Simulation summary

tetragonal La$_2$YP$_2$ in P4/mbm, #127 by r2SCAN+rVV10 -> (ρλ)_max (worst transport axis) 25.7 ×10⁻¹⁶ Ω m², degree of spin polarization of the current 8 %